First-principles data

Q: What does r2SCAN+rVV10 give for an O vacancy near the interface of amorphous Al2O3 on monolayer WSe2 (within a-Al2O3, 2.5 Å beyond interface 2, first shell of 3 Al) (remark: one site in one model; not converged with the cell's size; a lower structure may be missing; the same calculation in HSE06 missed its lab check)?
A: The trap energy above the valence band of 1L WSe2, +2/0 transition is 0.18 eV.

Q: What does HSE06+D3(BJ) give for a W vacancy near the interface of amorphous HfO2 on monolayer WSe2 (3.2 Å into the monolayer WSe2 from interface 2, at a site bonded to 6 Se) (remark: one site in one model; the carrier is trapped on other atoms nearby; this method missed its lab check)?
A: The trap energy above the valence band of 1L WSe2, 0/-1 transition is 0.27 eV, the depth of the (0/-1) trap level below the conduction band edge of monolayer WSe2 is 1.48 eV, the (0/-1) charge transition level above the VBM of amorphous HfO2 is 2.56 eV and the EC − Et (0/-1, a-HfO2) is 2.99 eV.